Computed values

According to rev-vdW-DF2, the reaction MoH2Cp2* + O* → MoH2(Cp)* + cyclo[CH(O)CHCHCHCH]* on Mo(110) (remark: this method missed its lab check; a lower minimum lies just before the saddle) has an activation barrier from the separately adsorbed reactants of 0.92 eV.